{"formula": "the reaction Ru(cyclo[CCHCHCHCHCH])* → Ru* + cyclo[CCHCHCHCHCH]* on Ru(10-15)", "xc": "optB88-vdW//rev-vdW-DF2", "remark": "this method puts whole depositions too far uphill", "ΔE_rxn (species adsorbed separately) [eV]": -0.04}
{"formula": "H₂ dissociation (H₂* → 2 H*) on Mo(110) with 2.7 preadsorbed CH₂CHCH₂ per nm²", "case": "surface cell area 1.12 nm²", "xc": "r²SCAN+rVV10//rev-vdW-DF2", "remark": "not checked against measurements", "ΔE_rxn (species adsorbed separately) [eV]": -1.12}
{"formula": "amorphous SiO2", "case": "reaction Si-O + NH3 → Si-NH2 + H-O of one molecule with one Si-O bond, at one 1.63 Å bond picked as typical, with the attacked Si bonded to 4 O, and the leaving O to 2 Si at an angle of 126° to the bond", "xc": "r²SCAN on r²SCAN+rVV10 geometries", "remark": "the same calculation in r2SCAN+rVV10 missed its lab check on reaction energies; a learned potential made the glass", "energy of reaction from the separated gas molecule and glass, negative when energetically favored [eV]": 1.31}